Crystal	Space group	Case	Method	Remark	Result
Cu9Mg2La	P63/mmc	crystal structure from r2SCAN	HSE06 + Boltzmann transport with a constant mean free path	the same calculation in r2SCAN missed its lab check	ordinary Hall effect (OHE) coefficient in a weak a-axis magnetic field at 295 K (negative for electrons) 5.39 ×10⁻¹⁰ m³/C; 295 K low-field ordinary Hall coefficient (B along c, electrons negative, holes positive) -6.45 ×10⁻¹⁰ m³/C; ordinary RH at 295 K (low-field limit, directional average, negative if electron-like) 1.44 ×10⁻¹⁰ m³/C
uncovered (10-10) surface of beta-phase Si3N4	-	etch step HCl(g) → Cl (on 1 Si) + H (on 1 N) (HCl splitting its H-Cl bond, starting over Si and N), 1.32 nm² surface cell	transition-state theory on rev-vdW-DF2//r²SCAN+rVV10	not checked against measurements; a barrierless path may exist	log10 of the rate constant in s⁻¹ for reaction from the adsorbed state at 25 °C 11.1; log10 of the rate constant in s⁻¹ for reaction from the adsorbed state at 250 °C 11.7; log10 of the rate constant in s⁻¹ for reaction from the adsorbed state at 600 °C 12.0
I-atom loss on electron ionization of gaseous MnI(CO) (products: Mn(CO)⁺ + I + 2 e⁻)	-	-	B2GP-PLYP-D3(BJ)//ωB97X-D3(BJ)	not checked against measurements; spin-contaminated	reaction threshold energy from thermochemistry at 0 K 9.33 eV
the reaction MoCl2* + H* → MoCl* + HCl* on Mo(110)	-	-	optB88-vdW//rev-vdW-DF2	the same calculation in rev-vdW-DF2 missed its lab check; probably too high; only an estimate, as no saddle converged	ETS − EIS, with the reactants adsorbed separately as the initial state 3.07 eV
gallium monoarsenide	F-43m	substitutional Sc on the Ga sublattice at an anti-phase boundary on (110), after in-plane rigid-body translation from the ideal structure, charge state 0, relative to the same site in the bulk	r²SCAN (VASP)	not checked against measurements; the reference site may not be converged	segregation energy at a site with 1 gallium and 3 arsenic neighbours, 0.9 Å from the fault centre 0.781 eV; segregation energy at a site with 4 arsenic neighbours, 3.0 Å from the fault centre -0.104 eV; segregation energy at a site with 4 arsenic neighbours, 5.0 Å from the fault centre -0.003 eV; segregation energy at a site with 4 arsenic neighbours, 7.0 Å from the fault centre -0.043 eV
formation of W(O)2(OH)(OP(O)(OH)2) and W(O)2(OH)2 from W(O)2(OH)(OW(O)2(OH)) and H3PO4 in water	-	undissociated solutes at 1 mol L⁻¹ in pure water, no explicit solvent molecules	r²SCAN-D4/SMD//B3LYP-D4	checked against only a few measurements	ΔrG(25 °C) 15.7 kJ/mol
copper dialuminide	I4/mcm	interstitial C, theta-phase crystal structure, 96 atomic sites per supercell	r2SCAN meta-GGA	-	Bader charge on C -2.62 e; closest C-Al contact 1.96 Å; number of nearest neighbors of the C atom 4; relaxation volume 7.5 Å3; minimum elastic dipole eigenvalue P_min 4.5 eV; intermediate principal component of the force-dipole tensor 4.5 eV
SiCl3 adsorbed on Cu(111)	-	-	r²SCAN+rVV10//rev-vdW-DF2	the same calculation in rev-vdW-DF2 missed its lab check	energy of formation from HCl(g), SiH4(g) and H2(g) -3.46 eV